Calculated properties

| Crystal | Space group | Case | Theory | Remark | E_vac − E_VBM [eV] |
|---|---|---|---|---|---|
| HfKO3(010) slab | C2/c, monoclinic | 11.4 Å film | HSE12s | - | 3.0 |
| DyIS | Pmmn, orthorhombic | two-dimensional structure, 1 layer | BEEF-vdW | not the ground state | 6.7 |
| BaF4Mg | - | film, in (010) orientation,, about 7 Å thick | hybrid DFT (HSE06) | - | 9.8 |
| CdHg2STe2(100) slab | Imm2, orthorhombic | 11.2 Å film | HISS+SOC | - | 5.6 |
| Br2Cl4Cs2S(100) slab | I4/mmm, tetragonal | 11.1 Å film | TASK | - | 6.5 |
| CdPbSe4Zn2(100) slab | I-4, tetragonal | 15.3 Å film | hybrid DFT (HSE06) | - | 5.6 |
| ordered HgS0.5Te0.5(110) slab | I-42d, tetragonal | 6.6 Å film | DFT (r2SCAN) | - | 5.4 |
| MgCdZn2O4 | I-4m2 | (100) surface, 8.8 Å film | hybrid DFT (HSE06) | - | 5.3 |
| AsP | P3m1, trigonal | two-dimensional structure, 4 layers | DFT (r2SCAN) | doubtful: the smearing may have much effect on the result | 5.6 |
| CdGeK2Se4(100) slab | I-4, tetragonal | 11.3 Å film | hybrid DFT (HSE06) | - | 5.9 |
| ordered MgSe0.25Te0.75(11-20) slab | R3m, rhombohedral | 4.5 Å film | DFT (r2SCAN) | - | 6.3 |
| CLiNS(010) slab | Pnma, orthorhombic | 5.4 Å film | PBEsol+D3(BJ) | doubtful: the cells may differ in a second way, such as a distortion that only some of them made, so their differences needn't come from the stated change | 6.2 |
| CuC4N2H4Cl2 | C2/m, monoclinic | two-dimensional structure, 3 layers | HSE06+D3 | - | 6.9 |
| AlCl6Co | - | two-dimensional structure | hybrid DFT (HSE06) | - | 8.6 |
| As2In3Sb(110) slab | Cmc21, orthorhombic | 13.0 Å film | mTASK | - | 4.9 |
| CdSn4Te5 | I4/mmm | (100) surface, 8.8 Å film | DFT (r2SCAN) | - | 4.7 |
| AuTlBr4 | C2/m | sheet, 2 layers | r2SCAN+rVV10 | - | 6.9 |
| Br6InRh | C2, monoclinic | two-dimensional structure, 2 layers | HSE06+D3 | - | 7.6 |
| ordered Hf0.5Zr0.5S3 | - | two-dimensional structure | DFT (PBEsol) | doubtful | 5.9 |
| BaSnS3 | Pnma | (001) surface, 14.5 Å film | hybrid DFT (HSE06) | - | 5.4 |
| Sr2ScBiO6 | R-3 | (11-20) surface, 11.6 Å film | DFT (r2SCAN) | - | 6.2 |
| Bi2CdK4(11-20) slab | R-3m, rhombohedral | 6.1 Å film | DFT (r2SCAN) | - | 2.6 |
| BiCsF6Hg(11-20) slab | P312, trigonal | 6.2 Å film | DFT (PBEsol) | - | 7.3 |
| AlAsSiS | - | sheet | hybrid DFT (HSE06) | doubtful | 6.2 |